wurtzite aluminum nitride, sodium substituting for aluminum (NaAl), charge -1, spin 1/2, about Cs symmetry, nucleus: Al with 4 N at 1.87 to 1.91 Å, 1.91 Å from the atom with the most spin | DD-PBE0 on HSE06 geometries (remark: the isotropic part lacks core polarization) | isotropic ²⁷Al HFCC: -23.8 MHz | axial part b of the aluminum-27 hyperfine interaction (A∥ = A$_{iso}$ + 2b): 1.05 MHz
alpha-aluminum oxide, yttrium-nitrogen pair (YAl–NO), charge 0, spin 1/2, about C1 symmetry, nucleus: Al with 5 O at 1.86 to 2.01 Å and 1 N at 1.99 Å, 1.99 Å from the atom with the most spin | HSE06 (remark: the isotropic part lacks core polarization) | isotropic ²⁷Al HFCC: -14.5 MHz | axial part b of the aluminum-27 hyperfine interaction (A∥ = A$_{iso}$ + 2b): 1.64 MHz